According to SevenNet-l3i5 (machine-learned potential), AlBPSb in P3m1 has a volume of 19.6 Å³/atom.
In experiments on unstrained SiP (Cmc21), the density is 2.4 g/cm³ (powder). According to rev-vdW-DF2, SiP in R3m (+2% uniaxial strain along [1-100]) has a lattice constant a of 3.579 Å, a lattice constant c of 22.62 Å, a density of 2.372 g/cm³, a mean distance to the nearest neighbour of 2.284 Å, a shortest distance from Si to its first shell of neighbours of 2.284 Å and a longest distance from Si to its first shell of neighbours of 2.371 Å.